| crystal | symmetry | case | method | remark | result |
|---|---|---|---|---|---|
| TiNbMoCu5 | P4/mmm, no. 123 | - | optB88-vdW | doubtful: it includes the strain energy of another functional's geometry | energy of formation 0.06 eV/atom |
| ScZnRhO4 | Imma, no. 74 | +0.75% biaxial strain in the (100) plane | HSE06 | - | theoretical smallest direct gap 2.609 eV |
| TiAs2S6 | R3, no. 146 | +0.75% biaxial strain in the (0001) plane | HSE06+D3 | - | lattice constant a 6.236 Å; lattice constant c 19.88 Å; density 2.903 g/cm³; mean distance to the nearest neighbour 2.196 Å; shortest distance from As to its first shell of neighbours 2.165 Å; longest distance from As to its first shell of neighbours 2.346 Å |
| Ta4Au | Fmmm | - | PBEsol | - | density of states within about 0.2 eV of the Fermi level 0.953 states/eV per atom; shear modulus (Hill average) 52.25 GPa; Young's modulus (Hill average) 144.6 GPa; Poisson's ratio (Hill average) 0.384; longitudinal speed of sound in a polycrystal 3.978 km/s; transverse speed of sound in a polycrystal 1.726 km/s |